Calculated properties

## orthorhombic Ba4Cr6MoO16 (space group Fmm2)
PBE+U results
magnetic moment: 0.00 μB per atom